formula, symmetry, case, functional, remark, surface energy [J/m²]
orthorhombic Sr₆Ge₃N₄, Ccce, (1 0 0) slab, PBEsol, -, 0.4
orthorhombic CsRbZn₂MnTe₄, Ima2, (1 0 0) slab, r²SCAN+rVV10, -, 0.3
cubic BeCo₂S₄, Fd3̄m, "(1 0 0) slab, no spin", r2SCAN, may be polar, 0.9
orthorhombic HfNbO₄, Cmmm, (0 1 0) slab, r²SCAN+rVV10, -, 1.1
orthorhombic Pb₂Se₅, P2₁2₁2, (4 0 1) slab, r²SCAN+rVV10, -, 0.4
monoclinic gadolinium disilicate (Gd₂Si₂O₇), P2₁/c, (0 0 1) slab, r2SCAN, -, 0.9
GeSi2N2, Cmc21, (100) surface, r2SCAN, may be polar, 2.1
orthorhombic BiNb₃SbTe₅, Fmm2, (1 0 0) slab, r²SCAN+rVV10, may be polar, 1.1
monoclinic TbInF₄, Cm, (0 1 0) slab, r2SCAN, -, 0.3
trigonal Li₃YAs₂, P3̄m1, (011̄1) slab, r2SCAN, -, 0.7
Pd4S, P-421c, (112) surface, r2SCAN, -, 1.2
Sc2HfTiN4, R-3m, (01-18) surface, PBEsol, -, 1.5
ZnTiN2, P3m1, (11-22) surface, PBEsol, -, 1.6
orthorhombic CrRuB₄, Pmma, "(1 1 1) slab, no spin", r2SCAN, -, 3.3
rhombohedral CoGa, R3̄m, (0001) slab, r2SCAN, -, 1.7
rhombohedral (SOF₃)(BF₄), R3m, (101̄4) slab, r²SCAN+rVV10, -, 0.2
orthorhombic TlSn₂Br₅, Pna2₁, "(0 0 1) slab, another cut", r²SCAN+rVV10, -, 0.2
TaO, Pm-3m, (310) surface, PBEsol, -, 2.2
triclinic Cs₆Ta₅ReOCl₂F₃₂, P1, (0 1 1̄) slab, r²SCAN+rVV10, -, 0.2
cubic LiNi₂Al, Fm3̄m, (1 1 1) slab, r2SCAN, -, 1.7
trigonal ScAsS, P3m1, (0001) slab, r2SCAN, -, 0.1
Nb3MoB8, P6/mmm, (11-21) surface, r2SCAN, -, 1.9
tetragonal CdGaAlSiAs₄, I4̄, (1 0 0) slab, r2SCAN, -, 0.9
monoclinic KTaSb₂O₆, Pc, (0 1 0) slab, r2SCAN, perhaps lowered by a distortion, 0.7
trigonal Ba₃CaMg₅Bi₆, P31m, (112̄2) slab, r2SCAN, -, 0.5
orthorhombic LuYCo₄, Immm, (1 3 4) slab, r2SCAN, -, 1.8
monoclinic BaAl₂Sb₄, C2/m, (4 0 1̄) slab, r²SCAN+rVV10, -, 0.4
cubic Dy₂IrAg, Fm3̄m, (1 1 1) slab, r2SCAN, -, 1.2
rhombohedral Al₅BiSb₄, R3m, (112̄6) slab, r²SCAN+rVV10, perhaps lowered by a distortion, 0.9
orthorhombic Sr₂PtAs₂, Cmc2₁, (0 0 1) slab, r²SCAN+rVV10, -, 0.7
monoclinic Sr₂Bi₂ZnTi₃O₁₂, C2, (2 0 1) slab, r2SCAN, -, 1.1
orthorhombic Hf₂ZrN, Cmmm, (1 0 0) slab, r2SCAN, -, 1.9